Calculated properties

AM05 run on RuOs3GeSn3 in P1, no. 1 finished: energy of mixing from Ru4GeSn3 and Os4GeSn3 in the R3 structure = -5.906 meV/atom